First-principles data

We ran PBEsol on AgGaS2 in P3m1, trigonal (+3% uniaxial strain along [11-20], other dimensions held) (remark: doubtful) and found that its hole conductivity effective mass (directional harmonic mean) is 0.559 m₀.
We ran r2SCAN on Al3GaP4S12Se4 in P1, triclinic and found that its hole conductivity effective mass (directional harmonic mean) is 0.951 m₀.
We ran PBEsol on MgSiO3 post-perovskite (+2.4% uniaxial strain along [100], other dimensions held) (remark: doubtful) and found that its hole conductivity effective mass (directional harmonic mean) is 1.556 m₀.
We ran optB88-vdW on C10H10Ru in Pnma (+1.5% shear strain between [100] and [001]) and found that its hole conductivity effective mass (directional harmonic mean) is 5.126 m₀.
We ran MS-B86bl on C6H14Te5 in C2, monoclinic (at 3 GPa) and found that its hole conductivity effective mass (directional harmonic mean) is 2.248 m₀.
When CuTiO3 in P-1 is calculated with PBEsol (remark: doubtful: the gap is so narrow that the bands may be inverted), the hole conductivity effective mass (directional harmonic mean) is 1.979 m₀.
When RbAlS2 in P42/m, tetragonal is calculated with PBEsol, the hole conductivity effective mass (directional harmonic mean) is 1.487 m₀, the polycrystalline shear modulus in the Voigt-Reuss-Hill approximation is 4.93 GPa, the Hill Young's modulus EH is 12.67 GPa, the median ħω of optical transitions is 7.070 eV and the structural energy difference relative to the Immm form is 10.97 meV per atom.
We ran TASK on Ge2SnS2Te in P3m1 and found that its hole conductivity effective mass (directional harmonic mean) is 0.663 m₀.
When pyrochlore La2Sn2O7 (-2% uniaxial strain along [001]) is calculated with WC, the hole conductivity effective mass (directional harmonic mean) is 1.005 m₀.
We ran rVV10 on C22H14N2 in P21/c, monoclinic (remark: doubtful) and found that its hole conductivity effective mass (directional harmonic mean) is 2.339 m₀.
When ZnAs2F12 in P-1, triclinic (at 6 GPa) is calculated with rev-vdW-DF2 (remark: doubtful), the hole conductivity effective mass (directional harmonic mean) is 3.616 m₀.
When K2Li2HfS4 in C2/m, monoclinic (+3.38% shear strain between [010] and [001]) is calculated with r2SCAN (remark: doubtful), the hole conductivity effective mass (directional harmonic mean) is 0.772 m₀.
We ran LDA on Li2MoO4 in Fd-3m, cubic (remark: doubtful) and found that its hole conductivity effective mass (directional harmonic mean) is 1.860 m₀.
When TaNbN2 in Imm2, orthorhombic (-3% biaxial strain in the (001) plane, other dimensions held) is calculated with vdW-DF2 (remark: doubtful), the hole conductivity effective mass (directional harmonic mean) is 0.832 m₀.
We ran PBEsol on Sr2La2ZnW2O12 in R-3m (remark: doubtful) and found that its hole conductivity effective mass (directional harmonic mean) is 1.356 m₀.
When SnO in Pmn21, orthorhombic (-1.5% biaxial strain in the (100) plane) is calculated with rev-vdW-DF2, the hole conductivity effective mass (directional harmonic mean) is 0.914 m₀, the total energy per atom referenced to zero strain is 1.416 meV per atom and the average of the two in-plane principal stresses (tension taken as positive) is -0.571 GPa.